Simulation summary

When monoclinic Cs2GeSe3 in C2/m, No. 12 is calculated with r2SCAN+rVV10, the net spin moment is 0.00 Bohr magnetons per atom. We ran r2SCAN on rhombohedral AlFe4Si3 in R3, No. 146 and found that its net spin moment is 0.68 Bohr magnetons per atom. When Li2Ni7Ga3 in Fmmm is calculated with r2SCAN, the net spin moment is 0.00 Bohr magnetons per atom. When rhombohedral MgSb2Te4 in R-3m, No. 166 is calculated with r2SCAN, the net spin moment is 0.00 Bohr magnetons per atom.